Calculated properties

hexagonal TiAuIn (P6_3/mmc) by r2SCAN → field gradient Vzz (Au) 18.2 ×10²¹ V/m², field gradient's asymmetry (Au) 0.13
Ba3NS (C2/c) by HSE06 → calculated band gap 0.22 eV